Simulation summary

Formula; Space group; Method; Result
C15H17Cl2NO2; P-1; r2SCAN+rVV10; hole eff. mass (b direction) 2.7 m_0
SrAg10Ga2; Fmmm; r2SCAN; "C_abs/V of a small sphere in water (400–700 nm) 22 μm²/μm³; C_abs/V of a small sphere in water (700–1350 nm) 2.4 μm²/μm³"